First-principles data

Cu2Cd0.25Co0.75SnS4 (space group I-42m), random substitutional alloy by DFT-r2SCAN -> mean nearest neighbour distances (Cd–S) 2.52 Å, mean nearest neighbour distances (Co–S) 2.29 Å
InxGa1−xP (x = 0.754) (space group F-43m), random substitutional alloy by r2SCAN+rVV10 -> mean nearest neighbour distances (In–P) 2.54 Å, mean nearest neighbour distances (Ga–P) 2.39 Å
SrxAg1−xO (x = 0.933) (space group Fm-3m), random substitutional alloy by DFT-r2SCAN -> mean nearest neighbour distances (Sr–O) 2.57 Å, mean nearest neighbour distances (Ag–O) 2.55 Å
ZrxTi1−xO2 (x = 0.625) (space group P21/c), random substitutional alloy by DFT-r2SCAN -> mean nearest neighbour distances (Zr–O) 2.15 Å, mean nearest neighbour distances (Ti–O) 2.08 Å
NixCu1−xNb2O6 (x = 0.083) (space group Pbcn), random substitutional alloy by r2SCAN+U -> mean nearest neighbour distances (Ni–O) 2.08 Å, mean nearest neighbour distances (Cu–O) 2.10 Å
V3Se3Te (space group C2/m), random alloy by DFT-r2SCAN -> mean nearest neighbour distances (V–Se) 2.60 Å, mean nearest neighbour distances (V–Te) 2.74 Å
TixHf1−xCuSn (x = 0.25) (space group P63mc), random substitutional alloy by DFT-r2SCAN -> mean nearest neighbour distances (Hf–Sn) 3.02 Å
CaV0.25Sn0.75O3 (space group Pnma), random alloy by r2SCAN+U -> mean nearest neighbour distances (V–O) 1.97 Å, mean nearest neighbour distances (Sn–O) 2.06 Å
CuIn0.25B0.75Se2 (space group I-42d), random alloy by DFT-r2SCAN -> mean nearest neighbour distances (In–Se) 2.55 Å, mean nearest neighbour distances (B–Se) 2.11 Å
AlN0.967Sb0.033 (space group P63mc), random alloy by DFT-r2SCAN -> mean nearest neighbour distances (Al–N) 1.91 Å, mean nearest neighbour distances (Al–Sb) 2.39 Å
MoIr1−xRhx (x = 0.267) (space group Pmma), random substitutional alloy by DFT-r2SCAN -> mean nearest neighbour distances (Mo–Ir) 2.74 Å, mean nearest neighbour distances (Mo–Rh) 2.74 Å, mean nearest neighbour distances (Ir–Ir) 2.77 Å, mean nearest neighbour distances (Ir–Rh) 2.76 Å, mean nearest neighbour distances (Rh–Rh) 2.76 Å
AgInxGa1−xSe2 (x = 0.125) (space group I-42d), random substitutional alloy by r2SCAN+rVV10 -> mean nearest neighbour distances (In–Se) 2.58 Å, mean nearest neighbour distances (Ga–Se) 2.41 Å
ZnxPb1−xSe (x = 0.943) (space group F-43m), random substitutional alloy by DFT-r2SCAN -> mean nearest neighbour distances (Zn–Se) 2.46 Å, mean nearest neighbour distances (Pb–Se) 2.87 Å
Sn(S1−xTex)2 (x = 0.2595) (space group P-3m1), random substitutional alloy by r2SCAN+rVV10 -> mean nearest neighbour distances (Sn–S) 2.60 Å, mean nearest neighbour distances (Sn–Te) 2.89 Å
Mg(AlxRh1−x)2O4 (x = 0.25) (space group Fd-3m), random substitutional alloy by DFT-r2SCAN -> mean nearest neighbour distances (Al–O) 1.93 Å, mean nearest neighbour distances (Rh–O) 2.05 Å
In0.25Al0.75N (space group P63mc), random alloy by DFT-r2SCAN -> mean nearest neighbour distances (In–N) 2.12 Å, mean nearest neighbour distances (Al–N) 1.91 Å
Pt0.25Rh0.75 (space group Fm-3m), random alloy by DFT-r2SCAN -> mean nearest neighbour distances (Pt–Pt) 2.73 Å, mean nearest neighbour distances (Pt–Rh) 2.72 Å, mean nearest neighbour distances (Rh–Rh) 2.70 Å
Ni0.492Cu0.508 (space group Fm-3m), random alloy by DFT-r2SCAN -> mean nearest neighbour distances (Ni–Ni) 2.47 Å, mean nearest neighbour distances (Ni–Cu) 2.50 Å, mean nearest neighbour distances (Cu–Cu) 2.50 Å
GaN1−xPx (x = 0.033) (space group P63mc), random substitutional alloy by DFT-r2SCAN -> mean nearest neighbour distances (Ga–N) 1.95 Å, mean nearest neighbour distances (Ga–P) 2.21 Å
NbxCr1−xB2 (x = 0.25) (space group P6/mmm), random substitutional alloy by DFT-r2SCAN -> mean nearest neighbour distances (Nb–B) 2.38 Å, mean nearest neighbour distances (Cr–B) 2.34 Å
Cu2ZnGeS3Se (space group I-42m), random substitutional alloy by DFT-r2SCAN -> mean nearest neighbour distances (Cu–S) 2.28 Å, mean nearest neighbour distances (Cu–Se) 2.40 Å, mean nearest neighbour distances (Zn–S) 2.36 Å, mean nearest neighbour distances (Zn–Se) 2.45 Å, mean nearest neighbour distances (Ge–S) 2.27 Å, mean nearest neighbour distances (Ge–Se) 2.38 Å
Ca2Ge0.125Si0.875O4 (space group Pnma), random substitutional alloy by DFT-r2SCAN -> mean nearest neighbour distances (Ge–O) 1.76 Å, mean nearest neighbour distances (Si–O) 1.64 Å
Hf(S1−xSex)2 (x = 0.3705) (space group P-3m1), random substitutional alloy by r2SCAN+rVV10 -> mean nearest neighbour distances (Hf–S) 2.54 Å, mean nearest neighbour distances (Hf–Se) 2.67 Å
HfxNb1−xO2 (x = 0.625) (space group P21/c), random substitutional alloy by DFT-r2SCAN -> mean nearest neighbour distances (Hf–O) 2.14 Å, mean nearest neighbour distances (Nb–O) 2.12 Å
Ni3Si0.25Ge0.75 (space group Pm-3m), random substitutional alloy by DFT-r2SCAN -> mean nearest neighbour distances (Ni–Si) 2.46 Å, mean nearest neighbour distances (Ni–Ge) 2.49 Å
CuSc0.633Ga0.367O2 (space group R-3m), random alloy by DFT-r2SCAN -> mean nearest neighbour distances (Sc–O) 2.11 Å, mean nearest neighbour distances (Ga–O) 2.01 Å
ScxIn1−xNbO4 (x = 0.9) (space group P2/c), random substitutional alloy by DFT-r2SCAN -> mean nearest neighbour distances (Sc–O) 2.12 Å, mean nearest neighbour distances (In–O) 2.16 Å
Sb2S1.125Se1.875 (space group Pnma), random substitutional alloy by r2SCAN+rVV10 -> mean nearest neighbour distances (Sb–S) 2.58 Å, mean nearest neighbour distances (Sb–Se) 2.70 Å
Ti0.75Hf0.25O2 (space group Pbca), random alloy by DFT-r2SCAN -> mean nearest neighbour distances (Ti–O) 1.97 Å, mean nearest neighbour distances (Hf–O) 2.07 Å
La3Ir0.875Nb0.125O7 (space group Cmcm), random substitutional alloy by DFT-r2SCAN -> mean nearest neighbour distances (Ir–O) 1.99 Å, mean nearest neighbour distances (Nb–O) 2.00 Å
ZnTe1−xSex (x = 0.511) (space group F-43m), random substitutional alloy by r2SCAN+rVV10 -> mean nearest neighbour distances (Zn–Te) 2.61 Å, mean nearest neighbour distances (Zn–Se) 2.47 Å
Sn0.259Hf0.741Se2 (space group P-3m1), random alloy by r2SCAN+rVV10 -> mean nearest neighbour distances (Sn–Se) 2.71 Å, mean nearest neighbour distances (Hf–Se) 2.68 Å